reaction AlH3(N(CH3)3)* → AlH2(N(CH3)3)* + H* on Al/Ir-terminated IrAl(110) precovered with 6.8 Cl per nm², surface cell area 1.02 nm² by rev-vdW-DF2 (remark: the saddle has no imaginary mode on a rigid slab) => d_TS(Al-H), breaking bond 2.01 Å, transition-state net Bader charge of the adsorbate 0.86 e, ZPE correction to the forward barrier 0.00 eV